DFT results

a-HfO2 on a-SiO2, O atom (bonded to 3 Hf at 2.06 to 2.11 Å; 3.9 Å from the defect's centre; 2.1 Å into the amorphous HfO2 from the interface) at interstitial H (charge +1; 5.8 Å into the amorphous HfO2 from the interface) in a stack by HSE06 ΔSCF (remark: atoms' shifts narrowly missed their lab check; one small model of the interface) → core-level O 1s binding-energy shift (relative to the same atom without the defect) 0.00 eV
(2×1)-reconstructed Si(100) surface with one Si–OH and one Si–H per dimer, all Si–OH on the same side of the row, O atom (in O2S; bonded to S, and to Si of the surface; one of 2 alike) of reacted SO2 (inserted into a surface Si-Si bond), coverage 0.85 per nm² by r2SCAN ΔSCF on r2SCAN+rVV10 geometries (remark: not checked against measurements; the surface is metastable, as it has a lower form; other products may be lower) → core-level O 1s binding-energy shift (relative to O bonded to S in gaseous SO2) -3.23 eV, initial-state part of the O 1s shift (relative to O bonded to S in gaseous SO2) -0.63 eV, final-state (screening) part of the O 1s shift (relative to O bonded to S in gaseous SO2) -2.60 eV
amorphous In-Zn oxide (In:Zn = 1:5), O atom (of a hydroxyl; neighbours Zn at 1.94 Å (which has 4 O), Zn at 1.97 Å (4 O), Zn at 2.40 Å (4 O); H at 1.014 Å; 1.01 Å from the defect) at interstitial H (charge +1; as a hydroxyl; nearest metals Zn at 2.3 Å, Zn at 2.4 Å, Zn at 2.5 Å, Zn at 2.6 Å and Zn at 3.1 Å) by HSE06 ΔSCF on r2SCAN geometries (remark: a learned potential made the glass; without the cell's charged background, about 0.2 eV higher per unit of positive charge) → core-level O 1s binding-energy shift (relative to its element's mean in the defect-free film) 1.23 eV
a-ZrO2 on a-Al2O3, O atom (bonded to 3 Zr at 1.99 to 2.24 Å; 2.4 Å from the defect's centre; 0.7 Å into the amorphous ZrO2 from the interface) at an O vacancy (charge -1; spin moment 1 μB; 1.9 Å into the amorphous ZrO2 from the interface) in a stack by HSE06 ΔSCF (remark: atoms' shifts narrowly missed their lab check; one small model of the interface; the mean of any spin-split line) → core-level O 1s binding-energy shift (relative to the same atom without the defect) -0.10 eV
HfO2/SiO2 gate stack on Si(001), O atom (bonded to 1 Si at 1.62 Å and 1 Sb at 2.01 Å with an angle of 148°; bonded to the added Sb; 0.1 Å into the amorphous SiO2 from the Si/SiO2 interface at the channel's upper face) at a Si dangling bond (backed by two Si and one O) with Sb in place of the Si (charge 0; 0.3 Å into the Si from the Si/SiO2 interface at the channel's upper face) in a stack by PBEsol ΔSCF on HSE06 geometries (remark: atoms' shifts narrowly missed their lab check; one small model of the interface) → core-level O 1s binding-energy shift (relative to the mean line inside the amorphous SiO2 on the channel's upper face without the defect) -1.85 eV, initial-state part of the O 1s shift (relative to the mean line inside the amorphous SiO2 on the channel's upper face without the defect) -0.39 eV, final-state (screening) part of the O 1s shift (relative to the mean line inside the amorphous SiO2 on the channel's upper face without the defect) -1.46 eV
monoclinic zirconium oxide (P21/c), Sr–Si defect pair (SrZr–SiZr), charge -2, atom: O with 1 Si at 1.61 Å, 1 Zr at 2.22 Å and 1 Sr at 2.43 Å, 1.6 Å from the defect by r2SCAN ΔSCF (remark: such values missed their lab check) → core-level O 1s binding-energy shift (relative to the same site in the perfect crystal) 0.12 eV, core-level O 1s binding-energy shift (relative to the mean over O's sites in the perfect crystal) -0.10 eV, initial-state part of the O 1s shift (relative to the same site in the perfect crystal) -0.48 eV, final-state (screening) part of the O 1s shift (relative to the same site in the perfect crystal) 0.60 eV
hydroxylated monoclinic HfO2(-111), with 2.3 terminal OH and 2.3 bridging OH per nm², O atom (in Cl3HMoO; bonded to H and Mo, and to Hf of the surface) of the adsorbed product of the step O-MoCl4* + H2O → O-MoCl3(OH)* + HCl (earlier: MoCl5 binds at O-H and loses Cl as HCl), coverage 0.76 per nm² by PBEsol ΔSCF on r2SCAN+rVV10 geometries (remark: not checked against measurements; the product may have lower forms) → core-level O 1s binding-energy shift (relative to O bonded to 2 H in gaseous H2O) -3.03 eV
amorphous SiO2 on amorphous InGaZnO4, O atom (bonded to 2 Ga at 1.81 to 1.85 Å and 2 Zn at 2.18 to 2.27 Å; 3.3 Å from the defect's centre; 3.5 Å into the amorphous InGaZnO4 from the interface) at an O vacancy with added Cl (charge +1; 2.5 Å into the amorphous InGaZnO4 from the interface) in a stack by HSE06 ΔSCF (remark: atoms' shifts narrowly missed their lab check; one small model of the interface; includes a wider rearrangement of the stack) → core-level O 1s binding-energy shift (relative to the same atom without the defect) 0.47 eV
a-InGaO (In:Ga = 1:5), O atom (neighbours Ga at 1.78 Å (which has 5 O), Ga at 1.78 Å (4 O); 3.88 Å from the defect) at an O vacancy (charge 0; the missing O was bonded to 2 In and 2 Ga; nearest metals Ga at 1.0 Å, Ga at 2.2 Å, In at 2.2 Å, In at 2.8 Å and Ga at 3.2 Å) by HSE06 ΔSCF on r2SCAN geometries (remark: not checked against measurements; a learned potential made the glass) → core-level O 1s binding-energy shift (relative to its element's mean in the defect-free film) -0.82 eV
bare, unpassivated (10-10) GaN, O atom (bonded to H and C; donating an H bond to N) of intact adsorbed hexafluoroacetylacetone (enol), coverage 1.01 per nm² by r2SCAN ΔSCF on r2SCAN+rVV10 geometries (remark: not checked against measurements; at best metastable, as a reacted form is lower) → core-level O 1s binding-energy shift (relative to O bonded to H and C in gaseous Hhfac) -3.91 eV, initial-state part of the O 1s shift (relative to O bonded to H and C in gaseous Hhfac) -2.28 eV, final-state (screening) part of the O 1s shift (relative to O bonded to H and C in gaseous Hhfac) -1.63 eV
a-InZnO (In:Zn = 1:1), O atom (neighbours Zn at 1.99 Å (which has 4 O), Zn at 1.99 Å (4 O), In at 2.16 Å (5 O), In at 2.17 Å (6 O)), defect-free, quenched sample 6 by LAK ΔSCF on r2SCAN geometries (remark: not checked against measurements; a learned potential made the glass) → core-level O 1s binding-energy shift (relative to its element's mean in the defect-free film) -0.14 eV
amorphous phase of In-Ga-Zn-O with 2:1:3 cation stoichiometry, O atom (of a hydroxyl; neighbours Ga at 1.88 Å (which has 3 O), Ga at 1.96 Å (5 O); H at 0.987 Å; 0.99 Å from the defect) at interstitial H (charge -1; as a hydroxyl; nearest metals Zn at 2.4 Å, Ga at 2.5 Å, Ga at 2.5 Å, Ga at 2.6 Å and Zn at 3.3 Å) by LAK ΔSCF on r2SCAN geometries (remark: a learned potential made the glass; metals trap two of the electrons, and in HSE06 such forms are almost never as stable as charge +1; includes a lasting rearrangement of the glass; without the cell's charged background, about 0.2 eV higher per unit of positive charge) → core-level O 1s binding-energy shift (relative to its element's mean in the defect-free film) 0.81 eV
GeO2/Ge(001) stack, O atom (bonded to 2 Ge at 1.72 to 1.79 Å with an angle of 136°; 4.2 Å from the defect's centre; 1.5 Å into the amorphous GeO2 from the interface) at interstitial H (charge -1; 3.9 Å into the amorphous GeO2 from the interface) in a stack by PBEsol ΔSCF on HSE06 geometries (remark: atoms' shifts narrowly missed their lab check; one small model of the interface; a bond of the stack has broken) → core-level O 1s binding-energy shift (relative to the same atom without the defect) -0.29 eV, initial-state part of the O 1s shift (relative to the same atom without the defect) -0.26 eV, final-state (screening) part of the O 1s shift (relative to the same atom without the defect) -0.03 eV
a-GaZnO (Ga:Zn = 2:1), O atom (neighbours Ga at 1.91 Å (which has 4 O), Ga at 1.97 Å (4 O), Ga at 2.09 Å (5 O), Zn at 2.25 Å (4 O); 2.0 Å from the defect) at an O vacancy (charge +2; the missing O was bonded to 2 Ga and 1 Zn; nearest metals Zn at 1.9 Å, Ga at 1.9 Å, Ga at 3.0 Å, Zn at 3.3 Å and Ga at 3.5 Å) by HSE06 ΔSCF on r2SCAN geometries (remark: not checked against measurements; a learned potential made the glass; without the cell's charged background, about 0.2 eV higher per unit of positive charge) → core-level O 1s binding-energy shift (relative to its element's mean in the defect-free film) 1.01 eV
β-Si3N4 (10-10) facet functionalized with NH2 at 4.5/nm² and NH at 4.5/nm², O atom (in O2; bonded to O; accepting an H bond from N) of reacted O3 (split into H2NO (with NH2 from the slab, with no bond to the surface) and O2 (on Si)), coverage 0.76 per nm² by r2SCAN ΔSCF on r2SCAN+rVV10 geometries (remark: not checked against measurements; other products may be lower; less sure, as electrons probably drifted into a level that the hole pulls down) → core-level O 1s binding-energy shift (relative to O bonded to 2 O in gaseous O3) -10.88 eV, final-state (screening) part of the O 1s shift (relative to O bonded to 2 O in gaseous O3) -3.65 eV
C-type yttrium(III) oxide, vacancy–Hf defect pair (VY–HfY), charge -2, on the Y site with 6 O at 2.28 Å and the Y site with 6 O at 2.25 to 2.33 Å, atom: O with 3 Y at 2.13 to 2.24 Å, 2.6 Å from the defect by HSE06 ΔSCF on r2SCAN geometries (remark: such values missed their lab check) → core-level O 1s binding-energy shift (relative to the perfect crystal) -1.32 eV
a-Al2O3 on a-In3GaZn2O8, O atom (bonded to 1 Ti at 1.74 Å, 1 Al at 1.97 Å and 1 In at 2.44 Å; bonded to the added Ti; 0.7 Å into the amorphous In3GaZn2O8 from the interface) at Ti on In's site with added H (charge +2; 1.9 Å into the amorphous In3GaZn2O8 from the interface) in a stack by HSE06 ΔSCF (remark: atoms' shifts narrowly missed their lab check; one small model of the interface) → core-level O 1s binding-energy shift (relative to the mean line inside the amorphous In3GaZn2O8 without the defect) 0.61 eV
AlN (0001) face with adsorbed fluorine (F/top-layer Al atomic ratio = 0.75), O atom (bonded to C, and to Al of the surface) of intact adsorbed acetic acid, coverage 1.00 per nm² by r2SCAN ΔSCF on r2SCAN+rVV10 geometries (remark: not checked against measurements; the slab has an unscreened polarization field; a bond of the surface opens) → core-level O 1s binding-energy shift (relative to O bonded to C in gaseous AcOH) 1.92 eV, initial-state part of the O 1s shift (relative to O bonded to C in gaseous AcOH) 3.46 eV, final-state (screening) part of the O 1s shift (relative to O bonded to C in gaseous AcOH) -1.54 eV
amorphous In-Ga-Zn oxide (In:Ga:Zn = 1:3:6), O atom (neighbours Ga at 1.94 Å (which has 4 O), Zn at 2.00 Å (5 O), Zn at 2.03 Å (4 O), In at 2.17 Å (5 O); 2.52 Å from the defect) at an O vacancy (charge +2; the missing O was bonded to 1 In, 1 Ga and 2 Zn; nearest metals Ga at 2.2 Å, Zn at 2.2 Å, Zn at 2.3 Å, In at 2.5 Å and Zn at 2.9 Å) by LAK ΔSCF on r2SCAN geometries (remark: not checked against measurements; a learned potential made the glass; without the cell's charged background, about 0.2 eV higher per unit of positive charge) → core-level O 1s binding-energy shift (relative to its element's mean in the defect-free film) 0.88 eV
Al2O3 on a 4H-SiC(0001) substrate, O atom (bonded to 3 Al at 1.90 to 1.93 Å; 2.5 Å from the defect's centre; 2.1 Å into the amorphous Al2O3 from the interface at the C face (000-1) of 4H-SiC) at an O vacancy (charge 0; 2.1 Å into the amorphous Al2O3 from the interface at the C face (000-1) of 4H-SiC) in a stack by PBEsol ΔSCF on HSE06 geometries (remark: atoms' shifts narrowly missed their lab check; one small model of the interface) → core-level O 1s binding-energy shift (relative to the same atom without the defect) -0.11 eV, initial-state part of the O 1s shift (relative to the same atom without the defect) 0.14 eV, final-state (screening) part of the O 1s shift (relative to the same atom without the defect) -0.25 eV
amorphous phase of In-Ga-Zn-O with 2:3:1 cation stoichiometry, O atom (neighbours Ga at 1.91 Å (which has 4 O), In at 2.10 Å (5 O), In at 2.17 Å (6 O), Zn at 2.19 Å (5 O); 2.64 Å from the defect) at an O vacancy holding one H (charge -1; as H on metal; the missing O was bonded to 1 In, 2 Ga and 1 Zn; nearest metals Ga at 1.6 Å, Ga at 1.8 Å, Zn at 2.5 Å, In at 2.8 Å and Ga at 3.3 Å) by LAK ΔSCF on r2SCAN geometries (remark: not checked against measurements; a learned potential made the glass; metals trap two of the electrons, and in HSE06 such forms are almost never as stable as charge +1; without the cell's charged background, about 0.2 eV higher per unit of positive charge) → core-level O 1s binding-energy shift (relative to its element's mean in the defect-free film) -0.96 eV
amorphous phase of In-Ga-Zn-O with 1:2:1 cation stoichiometry, O atom (of a hydroxyl; neighbours Zn at 1.98 Å (which has 4 O), Zn at 2.07 Å (4 O); H at 0.974 Å; 0.97 Å from the defect) at interstitial H (charge -1; as a hydroxyl; nearest metals Zn at 2.5 Å, Zn at 2.5 Å, Ga at 2.6 Å, Ga at 2.6 Å and Ga at 2.9 Å) by r2SCAN ΔSCF (remark: a learned potential made the glass; metals trap two of the electrons, and in HSE06 such forms are almost never as stable as charge +1; includes a lasting rearrangement of the glass; without the cell's charged background, about 0.2 eV higher per unit of positive charge) → core-level O 1s binding-energy shift (relative to its element's mean in the defect-free film) 0.43 eV
a-Al2O3 on a-InGaZn4O7, O atom (bonded to 1 H at 0.97 Å and 2 Al at 1.83 to 1.91 Å; bonded to the added H; 2.6 Å into the amorphous Al2O3 from the interface) at an O vacancy with added 2 H (charge +2; 1.2 Å into the amorphous Al2O3 from the interface) in a stack by PBEsol ΔSCF on HSE06 geometries (remark: atoms' shifts narrowly missed their lab check; one small model of the interface; includes a wider rearrangement of the stack) → core-level O 1s binding-energy shift (relative to the mean line inside the amorphous Al2O3 without the defect) 1.83 eV, initial-state part of the O 1s shift (relative to the mean line inside the amorphous Al2O3 without the defect) 1.50 eV, final-state (screening) part of the O 1s shift (relative to the mean line inside the amorphous Al2O3 without the defect) 0.33 eV
amorphous phase of In-Ga-Zn-O with 1:4:1 cation stoichiometry, O atom (neighbours Ga at 1.85 Å (which has 4 O), In at 2.06 Å (4 O), Zn at 2.06 Å (4 O); 3.37 Å from the defect) at an O vacancy (charge +2; the missing O was bonded to 1 In, 1 Ga and 1 Zn; nearest metals Ga at 2.0 Å, Zn at 2.3 Å, In at 2.8 Å, Ga at 3.1 Å and Zn at 3.1 Å) by r2SCAN ΔSCF (remark: not checked against measurements; a learned potential made the glass; includes a lasting rearrangement of the glass; without the cell's charged background, about 0.2 eV higher per unit of positive charge) → core-level O 1s binding-energy shift (relative to its element's mean in the defect-free film) 0.24 eV